Calculated properties

When monoclinic Nb10Mo2C11 (Cm) is calculated with r2SCAN meta-GGA, the computed energy gap is 0.00 eV. We ran r2SCAN+rVV10 on ZrS2 (Pnma) and found that its elongation of the equilibrium morphology is 1.17, its Wulff shape flatness is 3.22, its dominant facet family's share of the equilibrium crystal shape (ECS) area is 61 %, its weighted surface energy of the Wulff shape is 0.40 J/m^2, its E_f of a 5 nm nanoparticle is -1.692 eV atom⁻¹ and its sphericity (Wulff construction) is 0.69. We ran DFT (PBEsol) on tetragonal Pt4Sb (I4/m) and found that its crystal density is 18.53 g/cc, its energy relative to competing phases is 106 meV per atom and its Fermi-level density of states is 0.82 per eV per atom. We ran r2SCAN meta-GGA on tetragonal NaY3N3 (P4/mmm) (remark: the magnetic order is undecided) and found that its magnetic moment per atom is 0.11 μ_B/atom.